- hydrogen interstitial (H_i) in a-InGaZnO4 quenched at a rate of 3 K/ps, 168-atom cell, configuration 5: HSE06 (relaxed in HSE06) + transition-state theory with r2SCAN prefactors (remark: a learned potential made the glass; the activation energy is too high, to judge by measurements; the highest saddle's energy is only estimated) log₁₀ Dq (cm² s⁻¹), q = +1, at 100 °C -15.4, log₁₀ Dq (cm² s⁻¹), q = +1, at 200 °C -12.5, log₁₀ Dq (cm² s⁻¹), q = +1, at 300 °C -10.6, log₁₀ Dq (cm² s⁻¹), q = +1, at 400 °C -9.3